Calculated properties

When a pair made of a hydrogen interstitial and a carbon atom occupying an oxygen lattice site (Hᵢ–C_O) in monoclinic hafnium oxide (+1 charge state, on the oxygen site with 3 hafnium neighbors between 2.04 and 2.14 Å) is calculated with r2SCAN (remark: such values missed their lab check, which had only other elements; the frozen core may make Hf's shifts 10 to 20% too large), the initial-state Hf 4f core-level binding-energy shift relative to the perfect crystal, averaged over 2 atoms 2.4 Å from the defect center is -0.16 eV, the initial-state shift in Hf 4f core-electron binding energy (ΔCEBE) from its perfect-crystal value, for a single atom 2.6 Å from the defect center is 0.45 eV, the initial-state shift in Hf 4f core-electron binding energy (ΔCEBE) from its perfect-crystal value, for a single atom 3.0 Å from the defect center is 0.39 eV, the initial-state shift in Hf 4f core-electron binding energy (ΔCEBE) from its perfect-crystal value, for a single atom 3.1 Å from the defect center is 0.31 eV, the initial-state shift in Hf 4f core-electron binding energy (ΔCEBE) from its perfect-crystal value, for a single atom 3.2 Å from the defect center is 0.17 eV and the initial-state shift in Hf 4f core-electron binding energy (ΔCEBE) from its perfect-crystal value, for a single atom 3.6 Å from the defect center is 0.34 eV.